Calculated properties

| crystal | case | functional | remark | quadrupole coupling eQVzz/h of ⁹¹Zr [MHz] |
|---|---|---|---|---|
| m-ZrO2 | Cl-Si pair (Cl_O–Si_Zr), charge 0, spin 1/2, on the O site with 3 Zr at a mean 2.09 Å, about C1 symmetry, nucleus: Zr with 7 O at 2.05 to 2.31 Å, 3.3 Å from the atom with the most spin | PBEsol on HSE06 geometries | not checked against measurements; this charge is never the stable one | -21.7 |